DFT results

crystal	symmetry	system	functional	remark	substitution energy [eV]
rhombohedral KNbO3	R3m	Ru substituting for Nb, 1 in 7	DFT (r2SCAN)	-	7.09
ordered Sn₀.₃₇₅Si₀.₁₂₅Ge₀.₅	Cm	point defect Bi_Sn (site 1 of 3), on 1 of 12 sublattice sites	DFT (r2SCAN)	doubtful: it includes the strain energy of another functional's geometry	0.67
HfWTi2O8	Pmm2	V substituting for Ti (site 1 of 2), 1 in 4	DFT (r2SCAN)	doubtful: it includes the strain energy of another functional's geometry	1.81
ScSbTe₃	-	point defect Pb_Sc in a sheet, on 1 of 4 sublattice sites	DFT-PBE	doubtful: it includes the strain energy of another functional's geometry	2.66
SnSrN₂	P4/nmm	point defect Bi_Sn, on 1 of 8 sublattice sites	DFT-PBE	-	2.05
Si2CGe	P-4m2	P substituting for Ge, 1 in 8	DFT (LDA)	doubtful: it includes the strain energy of another functional's geometry	-0.56
InGa3Se2S2	P3m1	Al substituting for In, 1 in 4	PBE+D3(BJ)	-	-0.89
GaNaK₂As₂	C2/c	point defect Hg_Ga, on 1 of 4 sublattice sites	DFT (r2SCAN)	-	1.57